formula & system & theory & remark & result \\
\hline
an interstitial N2 molecule in amorphous In-Zn oxide (In:Zn = 5:1) & charge 0, as an N2 molecule, with N bonded to In at 2.53 Å, and N bonded to no metal & DFT-r2SCAN & a learned potential made the glass & N–N bond length 1.099 angstrom; highest harmonic vibrational frequency of the defect atoms (host fixed) 2328 cm^-1; ⟨q_Bader⟩ of those N atoms -0.05 e \\
amorphous SiO2 with 4.1 OH per nm² & reaction O-H* + HfCl4 → O-HfCl3* + HCl at a full inhibitor layer of butanoic acid (bound by nPrCOOH + OH* → C4H7O2* + H2O; 3.4 per nm²), 1.45 nm² cell, gas at 10 Pa & transition-state theory on ωB97M-V//r2SCAN+rVV10 & not checked against measurements; from a constrained structure, not a true saddle; one patch of a glass that a learned potential made; the slab has a lower form; with estimated vibrations & common logarithm of the forward reaction rate coefficient (per second, from the adsorbed state) at 250 °C -6.4 \\
amorphous Al₂O₃ surface with an OH density of 7.2 nm⁻² & reaction O-H* + Ti(NMe2)4 → O-Ti(NMe2)3* + HNMe2 (Ti(NMe2)4 = tetrakis(dimethylamido)titanium), 1.11 nm² cell & optB88-vdW//r2SCAN+rVV10 & not checked against measurements; one patch of a glass that a learned potential made; other bonds change too; the gaseous product is hardly bound there; the slab has a lower form & ΔE_rxn (separated reactants → adsorbed products) -1.60 eV \\
bare TiN (100) substrate & surface Ti atom (bonded to 5 N, and to O of the adsorbate; 0.1 Å below the adsorbate-free surface's top heavy atom; one of 2 alike) beside the adsorbed product of the step Ru(dmbd)(CO)3 → Ru(dmbd)(CO)2* + CO* (dmbd = 2,3-dimethylbutadiene), coverage 0.86 per nm² & RPBE ΔSCF on r2SCAN+rVV10 geometries & its lab check passed, but had no case like this; the product may have lower forms & Ti 2p3/2 binding energy shift relative to the substrate peak 0.16 eV \\